DFT results

tetragonal LaCuAl₆ (space group #123)
functional: LAK
density of states within about 0.2 eV of the Fermi level: 0.225 states/eV per atom

rhombohedral BaBi₂Te₄ (space group #166)
functional: SCAN
remark: doubtful: it includes the strain energy of another functional's geometry
energy of formation: -0.6 eV/atom

cubic HfMnCuRh (space group #216)
functional: mBEEF
density of states within about 0.2 eV of the Fermi level: 0.636 states/eV per atom
mean Fermi velocity: 4.672 10⁵ m/s
spin polarisation near the Fermi level: -3.35 %
largest spin moment on one atom: 4.111 μB

monoclinic Rb₂LaBiS₄ (space group #10), at a pressure of 4 GPa
functional: HSE
lattice constant a: 7.148 Å
lattice constant b: 4.129 Å
lattice constant c: 7.802 Å
density: 4.899 g/cm³
mean distance to the nearest neighbour: 2.920 Å
mean distance from the La site to its 6 nearest neighbours: 2.851 Å